crystal  case  method  remark  quadrupole coupling C_Q of ⁶⁷Zn [MHz]
low-density a-InGaZnO4 model with ρ = 5.53 g·cm⁻³  Zn atom (bonded to 4 O at 1.96 to 2.00 Å), pristine, quenched model 4  HSE06 on r²SCAN geometries  such values missed their lab check; a learned potential made the glass  20.1